DFT results

According to r2SCAN meta-GGA, K3Zn(NO3)Cl4 in Pnma has a phonon free energy Fph(50 K) of 51 meV/atom, a phonon free energy Fph(100 K) of 46 meV/atom, a phonon free energy Fph(200 K) of 24 meV/atom, a phonon free energy Fph(298 K) of -8 meV/atom, a phonon free energy Fph(600 K) of -143 meV/atom and a phonon free energy Fph(1000 K) of -378 meV/atom.

At the r2SCAN meta-GGA level, Rh2P in Fm-3m shows a phonon free energy Fph(50 K) of 42 meV/atom, a phonon free energy Fph(100 K) of 40 meV/atom, a phonon free energy Fph(200 K) of 28 meV/atom, a phonon free energy Fph(298 K) of 5 meV/atom, a phonon free energy Fph(600 K) of -105 meV/atom and a phonon free energy Fph(1000 K) of -310 meV/atom.

According to r²SCAN+U, Ba2Ni3O8 in C2/m has a phonon free energy Fph(50 K) of 69 meV/atom, a phonon free energy Fph(100 K) of 67 meV/atom, a phonon free energy Fph(200 K) of 59 meV/atom, a phonon free energy Fph(298 K) of 43 meV/atom, a phonon free energy Fph(600 K) of -41 meV/atom and a phonon free energy Fph(1000 K) of -207 meV/atom.

According to r²SCAN+U, MnO3Se in P2_1/c has a phonon free energy Fph(50 K) of 62 meV/atom, a phonon free energy Fph(100 K) of 59 meV/atom, a phonon free energy Fph(200 K) of 46 meV/atom, a phonon free energy Fph(298 K) of 25 meV/atom, a phonon free energy Fph(600 K) of -76 meV/atom and a phonon free energy Fph(1000 K) of -265 meV/atom.

According to r²SCAN+U, HLiMnO5S in P2_1/c has a phonon free energy Fph(50 K) of 111 meV/atom, a phonon free energy Fph(100 K) of 110 meV/atom, a phonon free energy Fph(200 K) of 103 meV/atom, a phonon free energy Fph(298 K) of 89 meV/atom, a phonon free energy Fph(600 K) of 17 meV/atom and a phonon free energy Fph(1000 K) of -127 meV/atom.

According to r2SCAN meta-GGA, AlCoLa3S7 in P6_3 has a phonon free energy Fph(50 K) of 36 meV/atom, a phonon free energy Fph(100 K) of 33 meV/atom, a phonon free energy Fph(200 K) of 15 meV/atom, a phonon free energy Fph(298 K) of -12 meV/atom, a phonon free energy Fph(600 K) of -139 meV/atom and a phonon free energy Fph(1000 K) of -366 meV/atom.

At the r²SCAN+U level, Mg2NiO8Ta2 in C2/c shows a phonon free energy Fph(50 K) of 72 meV/atom, a phonon free energy Fph(100 K) of 70 meV/atom, a phonon free energy Fph(200 K) of 63 meV/atom, a phonon free energy Fph(298 K) of 48 meV/atom, a phonon free energy Fph(600 K) of -31 meV/atom and a phonon free energy Fph(1000 K) of -192 meV/atom.

According to r²SCAN+rVV10, Se3Sn2 in Cc has a phonon free energy Fph(50 K) of 20 meV/atom, a phonon free energy Fph(100 K) of 12 meV/atom, a phonon free energy Fph(200 K) of -17 meV/atom, a phonon free energy Fph(298 K) of -58 meV/atom, a phonon free energy Fph(600 K) of -228 meV/atom and a phonon free energy Fph(1000 K) of -513 meV/atom.

According to r²SCAN+U, Cl2Fe2O5Sr3 in I4/mmm has a phonon free energy Fph(50 K) of 48 meV/atom, a phonon free energy Fph(100 K) of 45 meV/atom, a phonon free energy Fph(200 K) of 32 meV/atom, a phonon free energy Fph(298 K) of 9 meV/atom, a phonon free energy Fph(600 K) of -100 meV/atom and a phonon free energy Fph(1000 K) of -303 meV/atom.

At the r²SCAN+rVV10 level, cristobalite-like GeSe2 in I-42d shows a phonon free energy Fph(50 K) of 29 meV/atom, a phonon free energy Fph(100 K) of 23 meV/atom, a phonon free energy Fph(200 K) of 0.0 meV/atom, a phonon free energy Fph(298 K) of -34 meV/atom, a phonon free energy Fph(600 K) of -181 meV/atom and a phonon free energy Fph(1000 K) of -434 meV/atom.

According to r2SCAN meta-GGA, S6SnTa3 in P6_3/mcm has a phonon free energy Fph(50 K) of 43 meV/atom, a phonon free energy Fph(100 K) of 40 meV/atom, a phonon free energy Fph(200 K) of 25 meV/atom, a phonon free energy Fph(298 K) of 1 meV/atom, a phonon free energy Fph(600 K) of -114 meV/atom and a phonon free energy Fph(1000 K) of -324 meV/atom.

At the r2SCAN meta-GGA level, BaNd2In2O7 in P42/mnm shows a phonon free energy Fph(50 K) of 51 meV/atom, a phonon free energy Fph(100 K) of 48 meV/atom, a phonon free energy Fph(200 K) of 35 meV/atom, a phonon free energy Fph(298 K) of 13 meV/atom, a phonon free energy Fph(600 K) of -93 meV/atom and a phonon free energy Fph(1000 K) of -291 meV/atom.

According to r2SCAN meta-GGA, NiPd3S4 in P4_2/m has a phonon free energy Fph(50 K) of 45 meV/atom, a phonon free energy Fph(100 K) of 43 meV/atom, a phonon free energy Fph(200 K) of 30 meV/atom, a phonon free energy Fph(298 K) of 7 meV/atom, a phonon free energy Fph(600 K) of -102 meV/atom and a phonon free energy Fph(1000 K) of -305 meV/atom.

At the r²SCAN+U level, KCaUCl6 in P-31c shows a phonon free energy Fph(50 K) of 23 meV/atom, a phonon free energy Fph(100 K) of 16 meV/atom, a phonon free energy Fph(200 K) of -10 meV/atom, a phonon free energy Fph(298 K) of -48 meV/atom, a phonon free energy Fph(600 K) of -208 meV/atom and a phonon free energy Fph(1000 K) of -480 meV/atom.

At the r2SCAN meta-GGA level, hexagonal F6K2Si in P6_3mc shows a phonon free energy Fph(50 K) of 59 meV/atom, a phonon free energy Fph(100 K) of 56 meV/atom, a phonon free energy Fph(200 K) of 42 meV/atom, a phonon free energy Fph(298 K) of 21 meV/atom, a phonon free energy Fph(600 K) of -83 meV/atom and a phonon free energy Fph(1000 K) of -276 meV/atom.

According to r2SCAN meta-GGA, Ba2CuOP in P2_1/m has a phonon free energy Fph(50 K) of 29 meV/atom, a phonon free energy Fph(100 K) of 24 meV/atom, a phonon free energy Fph(200 K) of 2 meV/atom, a phonon free energy Fph(298 K) of -31 meV/atom, a phonon free energy Fph(600 K) of -174 meV/atom and a phonon free energy Fph(1000 K) of -423 meV/atom.